First-principles data

formula	symmetry	theory	energy of mixing from RbAuS2 and RbAuSe2 in the P4/mbm structure [meV/atom]
ordered RbAuSe1.5S0.5	Amm2	LDA	2.508